Task: estimate the PET-OMAD-S (machine-learned potential) result for HfTi3N4 (Cmmm, #65) ((001)-plane biaxial strain: +2%).
Answer: E(ε) − E(0) 11.85 meV/atom and mean in-plane stress (negative in compression) 9.531 GPa

Q: What does PBE give for a sheet of Bi3SbSe6?
A: The calculated VBM–CBM gap is 0.78 eV.

Task: estimate the PBEsol result for Cd3TeS2 (Cmc21, #36) (uniaxial strain ε = +3.6% along [100]).
Answer: atomic volume 27.8 A^3/atom

Q: What does WC give for TiNbN2 (P4/mmm) (-1.6% biaxial strain in the (001) plane)?
A: The average DOS within approximately ±0.2 eV of the Fermi level is 0.450 states/eV per atom, the average band velocity magnitude at E_F is 7.861 10⁵ m/s, the E(ε) − E(0) is 12.20 meV/atom and the mean in-plane stress (negative in compression) is -12.59 GPa.

Task: estimate the PBEsol+D3(BJ) result for cubic KCdF3 (Pm-3m).
Answer: softest optical mode frequency at q = 0 (negative if unstable) -32.39 cm⁻¹, mean high-frequency relative permittivity 2.371, directionally averaged long-wavelength refractive index 1.540 and birefringence Δn (n_e − n_o) 0.000
In the lab, KCdF3 (Pnma) shows a refractive index of 1.46 (at 589 nm).

Task: estimate the LDA (VWN) result for SmRuSi (P4/nmm, #129) (+2.4% biaxial strain in (001), no Poisson relaxation).
Answer: average DOS within approximately ±0.2 eV of the Fermi level 4.612 states/eV per atom, spin polarisation near the Fermi level 92.98 % and maximum local spin moment 5.647 Bohr magnetons

Task: estimate the PET-MAD-S 1.6 (machine-learned potential) result for Ba4P2FCl (C2/m, #12) (remark: without LO-TO splitting).
Answer: maximum zone-center phonon frequency (no LO-TO splitting) 242 cm⁻¹

Task: estimate the PBE result for Sr2Hg4TlIn (R-3m).
Answer: average DOS within approximately ±0.2 eV of the Fermi level 0.482 states/eV per atom